Calculated properties

With PBE0-D3(BJ), we obtain for the gas-phase reaction SiH3Me + HF → SiH2MeF + H2 (remark: not checked against measurements; the barrier from the reactants' complex may be much higher) an enthalpy of activation, ΔH‡, at T = 298 K for a single step, with separated reactants as the zero of enthalpy of 114.6 kJ mol⁻¹ and an activation entropy ΔS‡ at 298 K and 1 bar, elementary step, referenced to the isolated reactants of -121 J/(mol K).
With CCSD(T)//PBE0-D3(BJ), we obtain for the gas-phase reaction InCl2(StBu) → InCl2(SH) + Me2C=CH2 (remark: not checked against measurements) a single-step enthalpy barrier at 298 K of 213.8 kJ mol⁻¹.
Calculations on the gas-phase reaction Zn(nPr)Cl → ZnHCl + propene with CCSD(T)//PBE0-D3(BJ) (remark: not checked against measurements) yield a single-step enthalpy barrier at 298 K of 204.0 kJ mol⁻¹.
With ωB97M-V//PBE0-D3(BJ), we obtain for the gas-phase reaction ZnMe(OiPr) → ZnHMe + Me2CO (remark: not checked against measurements) a single-step enthalpy barrier at 298 K of 133.5 kJ mol⁻¹, a single-step barrier height in Gibbs free energy at 298 K and 1 bar of 136 kJ mol⁻¹, a single-step barrier height in Gibbs free energy at 500 K and 1 bar of 136 kJ mol⁻¹ and a single-step barrier height in Gibbs free energy at 700 K and 1 bar of 137 kJ mol⁻¹.
With CCSD(T)//PBE0-D3(BJ), we obtain for the gas-phase reaction CrCp2 + H2O → CrCp(OH) + CpH (remark: not checked against measurements; a ground state's spin is unsure; the program warned about an electronic state; the products need a change of spin; the barrier from the reactants' complex may be much higher) an enthalpy of activation, ΔH‡, at T = 298 K for a single step, with separated reactants as the zero of enthalpy of 91.4 kJ mol⁻¹.
Calculations on vapor-phase SiH2 insertion into a bond of SiH2Cl2 producing SiH2ClSiH2Cl with r2SCAN-D4//ωB97X-D3(BJ) (remark: the same calculation in ωB97M-V missed its lab check on activation energies) yield a ΔH‡(298 K) relative to separated reactants on the singlet surface of -57.9 kJ mol⁻¹.
Calculations on the gas-phase reaction HfI4 + SiF(OH)(OSiH3)2 → Hf(OSiF(OSiH3)2)I3 + HI (second reactant: a molecular model of a silanol beside a fluoride; surface modeled: silica) with PW6B95-D3(BJ)//ωB97X-D3(BJ) (remark: not checked against measurements; another of the model's groups binds in the highest saddle, which may lie too low) yield a ΔH‡(298 K) relative to separated reactants on the singlet surface of -13.3 kJ mol⁻¹.
With ωB97M-V//ωB97X-D3(BJ), we obtain for the gas-phase reaction Ru(C2H5)Cp(CO) + SiH3NHSiH3 → RuH(N(SiH3)2)(C2H5)Cp(CO) (second reactant: a molecular model of an imide bridge; surface modeled: silicon nitride) (remark: not checked against measurements) a ΔH‡(298 K) relative to separated reactants on the singlet surface of 67.5 kJ mol⁻¹.
Calculations on the gas-phase reaction MoH2Cp2 + SiH3OH → MoH(OSiH3)Cp2 + H2 (second reactant: a molecular model of a lone silanol, in its smallest model; surface modeled: silica) with ωB97M-V//ωB97X-D3(BJ) (remark: not checked against measurements) yield a ΔH‡(298 K) relative to separated reactants on the singlet surface of 179.7 kJ mol⁻¹.
Calculations on the gas-phase reaction Nb(OEt)5 + SiH4 → NbH(OEt)4 + SiH3(OEt) with PBE0-D3(BJ) (remark: not checked against measurements; the saddle lies below the separated products; a lower saddle may have been missed) yield an enthalpy of activation, ΔH‡, at T = 298 K for a single step, with separated reactants as the zero of enthalpy of 18.8 kJ mol⁻¹ and an activation entropy ΔS‡ at 298 K and 1 bar, elementary step, referenced to the isolated reactants of -168 J/(mol K).
With r2SCAN-D4//PBE0-D3(BJ), we obtain for the gas-phase reaction TiCp(NMe2)3 + HF → TiCpF(NMe2)2 + HNMe2 (remark: not checked against measurements; the reactants first form a complex; the barrier from the reactants' complex may be much higher) an enthalpy of activation, ΔH‡, at T = 298 K for a single step, with separated reactants as the zero of enthalpy of -40.2 kJ mol⁻¹.
With PBE0-D3(BJ)//ωB97X-D3(BJ), we obtain for the gas-phase ligand exchange Ru(CH3)Cp(CO)2 + Si2H6 → RuHCp(CO)2 + CH3SiH2SiH3 (remark: not checked against measurements; part of the path wasn't followed, so the barrier may be higher) a ΔH‡(298 K) relative to separated reactants on the singlet surface of 164.3 kJ mol⁻¹.
With PBE0-D3(BJ), we obtain for the gas-phase reaction TiCp(NMe2)3 + SiH4 → TiCpH(NMe2)2 + SiH3(NMe2) (remark: not checked against measurements; a lower saddle may have been missed) an enthalpy of activation, ΔH‡, at T = 298 K for a single step, with separated reactants as the zero of enthalpy of 74.5 kJ mol⁻¹ and an activation entropy ΔS‡ at 298 K and 1 bar, elementary step, referenced to the isolated reactants of -181 J/(mol K).
With ωB97M(2)//PBE0-D3(BJ), we obtain for the gas-phase reaction AlF3 + H2O → AlF2(OH) + HF (remark: not checked against measurements; the saddle lies below the separated products; the barrier from the reactants' complex may be much higher) an enthalpy of activation, ΔH‡, at T = 298 K for a single step, with separated reactants as the zero of enthalpy of 13.4 kJ mol⁻¹.
Calculations on the gas-phase reaction Ir(iPr-amd)(CO)2 + H2 → IrH(CO)2 + HiPr-amd (iPr-amd: N,N'-diisopropylacetamidinato) with ωB97M(2)//PBE0-D3(BJ) (remark: not checked against measurements; the saddle lies below the separated products; oxidative addition wasn't searched) yield an enthalpy of activation, ΔH‡, at T = 298 K for a single step, with separated reactants as the zero of enthalpy of 97.3 kJ mol⁻¹.
Calculations on the gas-phase reaction Ta(OtBu)5 + H2O → Ta(OH)(OtBu)4 + tBuOH with PBE0-D3(BJ) (remark: not checked against measurements; the saddle lies below the separated products; the reactants first form a complex; the barrier from the reactants' complex may be much higher) yield an enthalpy of activation, ΔH‡, at T = 298 K for a single step, with separated reactants as the zero of enthalpy of -23.0 kJ mol⁻¹ and an activation entropy ΔS‡ at 298 K and 1 bar, elementary step, referenced to the isolated reactants of -169 J/(mol K).
With r2SCAN-D4//PBE0-D3(BJ), we obtain for the gas-phase reaction Mo(NEtMe)6 → Mo(NHMe)(NEtMe)5 + C2H4 (remark: not checked against measurements; the program warned about an electronic state) a single-step enthalpy barrier at 298 K of 242.7 kJ mol⁻¹.
Calculations on the gas-phase abstraction Ir(EtCp)(cod) + OH → Ir(cyclo[CH2CH2CHCHCH2CHCHCH])(EtCp) + H2O (cod: 1,5-cyclooctadiene) with PW6B95-D3(BJ)//ωB97X-D3(BJ) (remark: the same calculation in ωB97M-V missed its lab check on activation energies) yield an activation enthalpy at 298 K relative to the separated reactants on the doublet surface of -26.7 kJ mol⁻¹.
With PBE0-D3(BJ)//ωB97X-D3(BJ), we obtain for gas-phase protolytic ligand exchange between IrF6 and HN(CH3)2 forming Ir(N(CH3)2)F5 and HF (remark: the same calculation in ωB97M-V missed its lab check on activation energies; spin-contaminated; strong spin-orbit coupling is left out) an activation enthalpy at 298 K relative to the separated reactants on the doublet surface of 21.1 kJ mol⁻¹.
With PBE0-D3(BJ)//ωB97X-D3(BJ), we obtain for the oxidative addition RhCl(PF3)2(g) + CH3CH2I(g) → Rh(C2H5)ClI(PF3)2(g) (remark: the same calculation in ωB97M-V missed its lab check on activation energies; backside and radical paths weren't searched) a ΔH‡(298 K) relative to separated reactants on the singlet surface of -7.5 kJ mol⁻¹.
With ωB97M-V//ωB97X-D3(BJ), we obtain for the gas-phase protolysis Ir(EtCp)(chd) + CH3OH → Ir(CH3O)(chd) + EtCpH (EtCpH: 1-ethylcyclopentadiene, chd: 1,3-cyclohexadiene) (remark: this method missed its lab check on activation energies; the saddle lies below the separated products; part of the path wasn't followed, so the barrier may be higher) a ΔH‡(298 K) relative to separated reactants on the singlet surface of 147.9 kJ mol⁻¹.
With PBE0-D3(BJ), we obtain for the gas-phase reaction TeH(hmds) → Te + SiMe3(NHSiMe3) (hmds: bis(trimethylsilyl)amido) (remark: not checked against measurements; the products need a change of spin) a single-step enthalpy barrier at 298 K of 135.5 kJ mol⁻¹ and a single-step entropy of the transition state relative to the reactants at 298 K and 1 bar of -2 J/(mol K).
With ωB97M-V//PBE0-D3(BJ), we obtain for the gas-phase reaction Cr(acac)3 + H2O → Cr(OH)(acac)2 + Hacac (acac: acetylacetonato) (remark: not checked against measurements; the saddle lies below the separated products; the barrier from the reactants' complex may be much higher) an enthalpy of activation, ΔH‡, at T = 298 K for a single step, with separated reactants as the zero of enthalpy of 92.1 kJ mol⁻¹, a ΔG‡ (298 K, 1 bar), one step, relative to separated reactants of 133 kJ mol⁻¹, a ΔG‡ (500 K, 1 bar), one step, relative to separated reactants of 161 kJ mol⁻¹ and a ΔG‡ (700 K, 1 bar), one step, relative to separated reactants of 189 kJ mol⁻¹.
With r2SCAN-D4//ωB97X-D3(BJ), we obtain for the gas-phase reaction Al(CH3CH(CH3)O)(CH3)2 + SiH3OH → Al(CH3CH(CH3)O)(OSiH3)(CH3) + CH4 (second reactant: a molecular model of a lone silanol, in its smallest model; surface modeled: silica) (remark: not checked against measurements) a ΔH‡(298 K) relative to separated reactants on the singlet surface of -35.3 kJ mol⁻¹.
Calculations on the gas-phase ligand exchange NbF5 + BCl3 → NbClF4 + BCl2F with PW6B95-D3(BJ)//ωB97X-D3(BJ) (remark: not checked against measurements) yield a ΔH‡(298 K) relative to separated reactants on the singlet surface of -0.9 kJ mol⁻¹.
Calculations on the gas-phase reaction InMe2(NEt2) → InMe2(NHEt) + C2H4 with r2SCAN-D4//PBE0-D3(BJ) (remark: not checked against measurements) yield a single-step enthalpy barrier at 298 K of 242.7 kJ mol⁻¹.
Calculations on the gas-phase silylation reaction TiI4 + SiH2Cl2 → Ti(SiHCl2)I3 + HI with PBE0-D3(BJ)//ωB97X-D3(BJ) (remark: not checked against measurements) yield a ΔH‡(298 K) relative to separated reactants on the singlet surface of 171.1 kJ mol⁻¹.
Calculations on the gas-phase reaction Rh(iPr-amd)(chd) + H2 → RhH(chd) + HiPr-amd (chd: 1,3-cyclohexadiene, iPr-amd: N,N'-diisopropylacetamidinato) with CCSD(T)//PBE0-D3(BJ) (remark: not checked against measurements; the saddle lies below the separated products; oxidative addition wasn't searched) yield an enthalpy of activation, ΔH‡, at T = 298 K for a single step, with separated reactants as the zero of enthalpy of 59.5 kJ mol⁻¹.
Calculations on the gas-phase oxidative addition Ru(C2H5)Cp(CO) + HCl → RuH(C2H5)CpCl(CO) with PW6B95-D3(BJ)//ωB97X-D3(BJ) (remark: the same calculation in ωB97M-V missed its lab check on activation energies) yield a ΔH‡(298 K) relative to separated reactants on the singlet surface of 30.2 kJ mol⁻¹.
With ωB97M-V//PBE0-D3(BJ), we obtain for the gas-phase reaction RuBr3 + SiH4 → RuHBr2 + SiH3Br (remark: not checked against measurements; oxidative addition wasn't searched) an enthalpy of activation, ΔH‡, at T = 298 K for a single step, with separated reactants as the zero of enthalpy of 3.6 kJ mol⁻¹, a ΔG‡ (298 K, 1 bar), one step, relative to separated reactants of 47 kJ mol⁻¹, a ΔG‡ (500 K, 1 bar), one step, relative to separated reactants of 77 kJ mol⁻¹ and a ΔG‡ (700 K, 1 bar), one step, relative to separated reactants of 106 kJ mol⁻¹.
With CCSD(T)//PBE0-D3(BJ), we obtain for the gas-phase reaction Al(C2H5)2(acac) → Al(CH3C(O)CHC(CH2)O)(C2H5) + C2H6 (acac: acetylacetonate) (remark: the same calculation in ωB97M-V missed its lab check on main-group barriers) a single-step activation enthalpy at 298 K of 220.8 kJ mol⁻¹.
With CCSD(T)//ωB97X-D3(BJ), we obtain for the gas-phase ligand exchange Si(CH3)3(N(CH3)2) + AlH3 → SiH(CH3)2(N(CH3)2) + AlH2(CH3) (remark: not checked against measurements) a ΔH‡(298 K) relative to separated reactants on the singlet surface of 68.6 kJ mol⁻¹.